Computed values

Mn on the Al site at the coincidence interface between RuAl(110) and N-terminated TiN(111), site of lowest segregation energy, one solute atom per 1.64 nm², near-coincidence match of 13:21 surface cells, in-plane rotation 11.3°, misfit accommodated by straining TiN 1.7% and -1.2%
functional: r²SCAN
remark: an idealized interface, with no sites tried inside the TiN
minimum Mn-N distance from the solute: 2.11 Å
minimum Mn-Ru distance from the solute: 2.59 Å
minimum Mn-Ti distance from the solute: 2.83 Å
Bader charge of the Mn solute: 0.96 e
Hirshfeld-projected local moment on the Mn impurity atom: 3.41 μ_B
site volume of the Mn solute from Voronoi tessellation: 12.5 Å^3

α-cristobalite SiO2(101) with 4.9 single silanols per nm², C atom (in a molecule with no bond to the surface; bonded to H and 2 C; one of 5 alike) of intact adsorbed PhSH, coverage 0.61 per nm²
functional: PBEsol ΔSCF on r2SCAN+rVV10 geometries
remark: not checked against measurements
core-level C 1s binding-energy shift (relative to C bonded to H and 2 C in gaseous PhSH, a mean over 5 such atoms): -0.13 eV

Cl-terminated Si₀.₅Ge₀.₅(100)-(2×1) with one Cl per dimer atom, etch step (*Ge)GeCl3 + *Si-Cl → *Ge-*Si + GeCl4(g), where the two that stay were already bonded before the step (GeCl4 leaving, with a neighbour's Cl; once the site has reacted with 2 HCl), initial-state bond distances at the Ge site: 2.15, 2.15 and 2.16 Å to Cl, 2.49 Å to another Ge, with the 2.49 Å bond breaking, surface cell of 1.22 nm²
functional: rev-vdW-DF2//r2SCAN+rVV10
remark: r2SCAN+rVV10 missed its lab check on barriers; a better way to the gas may need less; includes the strain of a crowded layer; one random arrangement of the alloy
overall activation energy (maximum energy rise from any state to any later state, desorption included): 1.75 eV

Rh(hfac)(CO)₂* → Rh(hfac)(CO)* + CO* step on a rhodium(111) surface precovered with 10.2 silicon atoms per nm², 1.57 nm² cell, hfac: hexafluoroacetylacetonate
functional: optB88-vdW//rev-vdW-DF2
remark: the same calculation in rev-vdW-DF2 missed its lab check on clean surfaces' barriers; the barrier may be too high, as the path starts above the reactants' lowest state
transition-state energy relative to the gas-phase reactant: -1.91 eV